At the PBEsol (partly with r2SCAN force constants) + T-matrix and Boltzmann transport level, C in an interstitial position in α-aluminum(III) oxide (charge -2, no free-carrier scattering, 1e20 defects/cm³, averaged over directions) (remark: the same calculation in r2SCAN missed its lab check on dopants that give free carriers; the defect's scattering is probably a little low) shows a 300 K lattice thermal conductivity with phonon MFPs boundary-limited to 20 nm of 9.90 W m-1 K-1, a 300 K lattice thermal conductivity with phonon MFPs boundary-limited to 100 nm of 14.9 W m-1 K-1 and a 300 K lattice thermal conductivity with phonon MFPs boundary-limited to 1000 nm of 21.2 W m-1 K-1.
At the r2SCAN + T-matrix and Boltzmann transport level, Sr on Zn's site in ZnInGaO4 [R3m] (ordered model, neutral, averaged over directions) (remark: this method missed its lab check; the real, disordered material conducts heat much less well) shows a phononic thermal conductivity at 300 K with 1 × 10¹⁷ defects per cubic centimeter of 24.0 W m-1 K-1, a lattice component of the thermal conductivity at 300 K with 1 × 10¹⁸ defects per cm³ of 23.7 W m-1 K-1, a kL (300 K, defect conc. 1e19 cm⁻³) of 21.7 W m-1 K-1, a lattice thermal conductivity at 300 K for a defect concentration of 1 × 10²⁰ cm⁻³ of 15.6 W m-1 K-1 and a lattice thermal conductivity at 300 K for a defect concentration of 1 × 10²¹ cm⁻³ of 7.88 W m-1 K-1.
According to HSE06 (partly with r2SCAN force constants) + T-matrix and Boltzmann transport, As on Mg's site in MgO [Fm-3m] (neutral, 1 unpaired electron) (remark: the same calculation in r2SCAN missed its lab check; leaves out scattering by the defect's spin or reorientation) has a phononic thermal conductivity at 300 K with 1 × 10¹⁷ defects per cubic centimeter of 54.8 W m-1 K-1, a lattice component of the thermal conductivity at 300 K with 1 × 10¹⁸ defects per cm³ of 54.5 W m-1 K-1, a kL (300 K, defect conc. 1e19 cm⁻³) of 51.6 W m-1 K-1, a lattice thermal conductivity at 300 K for a defect concentration of 1 × 10²⁰ cm⁻³ of 37.6 W m-1 K-1 and a lattice thermal conductivity at 300 K for a defect concentration of 1 × 10²¹ cm⁻³ of 15.6 W m-1 K-1.
At the PBEsol (partly with r2SCAN force constants) + T-matrix and Boltzmann transport level, As incorporated on the N sublattice in beta-trisilicon tetranitride [P63/m, #176] (6h N site, charge -2, As relaxed off the site, no free-carrier scattering, 1e20 defects/cm³, averaged over directions) (remark: the same calculation in r2SCAN missed its lab check on dopants that give free carriers; may not be converged in the phonon mesh; this method makes the pure crystal's conductivity far too high) shows a lattice thermal conductivity κL at 300 K in the mass-only approximation for defect scattering of 84.0 W m-1 K-1.
At the PBEsol (partly with r2SCAN force constants) + T-matrix and Boltzmann transport level, P on O's site in monoclinic HfO2 [P21/c] (threefold O site, charge +1, P relaxed off the site, like an interstitial beside a vacancy, no free-carrier scattering, 1e20 defects/cm³, averaged over directions) (remark: the same calculation in r2SCAN missed its lab check on dopants that give free carriers; the host's anharmonic force constants fit less well than usual) shows a lattice thermal conductivity κL at 300 K in the mass-only approximation for defect scattering of 13.0 W m-1 K-1.
According to HSE06 (partly with r2SCAN force constants) + T-matrix and Boltzmann transport, Co incorporated on the Al sublattice in 2H-aluminium nitride (charge +1, 5 unpaired electrons, no free-carrier scattering, 1e20 defects/cm³) (remark: the same calculation in r2SCAN missed its lab check on dopants that give free carriers; the defect's scattering is probably a little low; leaves out scattering by the defect's spin or reorientation) has a 300 K lattice thermal conductivity k⊥c of 194 W m-1 K-1 and a lattice thermal conductivity along the c axis at 300 K of 186 W m-1 K-1.
At the r2SCAN + T-matrix and Boltzmann transport level, B on In's site in bixbyite In2O3 [Ia-3] (C2-symmetric In site, charge +2, B relaxed off the site, no free-carrier scattering) (remark: this method missed its lab check on dopants that give free carriers; the defect's scattering is probably a little low) shows a phononic thermal conductivity at 300 K with 1 × 10¹⁷ defects per cubic centimeter of 13.4 W m-1 K-1, a lattice component of the thermal conductivity at 300 K with 1 × 10¹⁸ defects per cm³ of 13.4 W m-1 K-1, a kL (300 K, defect conc. 1e19 cm⁻³) of 12.7 W m-1 K-1 and a lattice thermal conductivity at 300 K for a defect concentration of 1 × 10²⁰ cm⁻³ of 9.67 W m-1 K-1.
According to r2SCAN + T-matrix and Boltzmann transport, Cr in an interstitial position in diamond-cubic germanium [Fd-3m, #227] (charge +1, 5 unpaired electrons, no free-carrier scattering, 1e20 defects/cm³) (remark: this method missed its lab check on dopants that give free carriers; leaves out scattering by the defect's spin or reorientation) has a 300 K lattice thermal conductivity with phonon MFPs boundary-limited to 20 nm of 6.65 W m-1 K-1, a 300 K lattice thermal conductivity with phonon MFPs boundary-limited to 100 nm of 12.5 W m-1 K-1 and a 300 K lattice thermal conductivity with phonon MFPs boundary-limited to 1000 nm of 20.9 W m-1 K-1.